DFT results

Task: estimate the harmonic transition-state theory on r2SCAN+rVV10//rev-vdW-DF2 result for the reaction MoO2(acac)* → MoO(acac)* + O* on Mo(111) (acac: acetylacetonate) (remark: the same calculation in rev-vdW-DF2 missed its lab check on barriers).
Answer: log10(k1/s⁻¹), forward step, T = 200 °C 3.6, log10(k1/s⁻¹), forward step, T = 300 °C 5.2, log10(k1/s⁻¹), forward step, T = 400 °C 6.3 and log10 kb (s⁻¹ per site, unit coverages) at 300 °C 4.2

Q: What does harmonic transition-state theory on RPBE//rev-vdW-DF2 give for the reaction Ru(CO)4* → Ru(CO)3* + CO* on Ru(0001) precovered with 3.9 H per nm² (1.02 nm² cell) (remark: a ligand is bound by another atom than usual; an adsorbed state may be short-lived; the search may have missed a lower arrangement of the layer; an earlier saddle may be higher; may be too fast, as any rise to the separated fragments isn't counted)?
A: The log10(k1/s⁻¹), forward step, T = 200 °C is 13.0, the log10(k1/s⁻¹), forward step, T = 300 °C is 13.1 and the log10(k1/s⁻¹), forward step, T = 400 °C is 13.1.